Computed values

PBEsol gives ScCr<sub>5</sub> (C2/m) a lowest zone-center optical phonon frequency (negative if imaginary) of 147.3 cm^-1.

r²SCAN gives RuNi<sub>3</sub>Al<sub>4</sub> (P4/mmm) a heat of formation of -0.70 eV per atom.

PBE0 gives Mg2PSb3 (Cmc21) a computed E<sub>g</sub>^dir of 1.539 eV.

HSE06 predicts that NbWCu2Al4 (C2, No. 5) has a heat of formation of -0.11 eV per atom.